First-principles data

Hf3ZrO (Pm-3m, No. 221) / r2SCAN meta-GGA / formation energy -1.11 eV/atom
beta-NaFeO2-type zinc germanium nitride / r²SCAN+D3(BJ)-ATM (remark: doubtful: it includes the strain energy of another functional's geometry) / formation energy -0.37 eV/atom
Mg2LaPtGa (I4mm, No. 107) / AM05 (remark: doubtful: it includes the strain energy of another functional's geometry) / formation energy -0.60 eV/atom
VCuGa2 (P4/mmm, No. 123) / r²SCAN-L / formation energy -0.17 eV/atom
YAl3O6 (R-3, No. 148) / DFT-LDA (remark: doubtful: it includes the strain energy of another functional's geometry) / formation energy -3.35 eV/atom
Sr2AuN (R-3m) / MS2 (remark: doubtful: it includes the strain energy of another functional's geometry) / formation energy -0.55 eV/atom
CsLiTeBr6 (P312, No. 149) / GGA-PBEsol / formation energy -1.12 eV/atom
RuW2N3 (R32, No. 155) / HSE06 hybrid DFT (remark: doubtful: it includes the strain energy of another functional's geometry) / formation energy 0.20 eV/atom
EuP2O4I (P4/mmm, No. 123) / HSE06 hybrid DFT / formation energy -1.24 eV/atom
PbSiAs2 (I-42d) / HSE06 hybrid DFT / formation energy 0.01 eV/atom
MgZnSe2 (Cm, No. 8) / WC / formation energy -0.92 eV/atom
Ru3Zr2Si (P-3m1, No. 164) / r2SCAN meta-GGA / formation energy -0.74 eV/atom